SevenNet-0 (machine-learned potential) gives monoclinic ordered Sc$_{0.25}$In$_{0.25}$Al$_{0.25}$Ga$_{0.25}$N (space group P2/m) an enthalpy of mixing ΔH$_{mix}$ from the P2/m end members ScInAl$_2$N$_4$ and ScInGa$_2$N$_4$ of 6.453 meV atom⁻¹.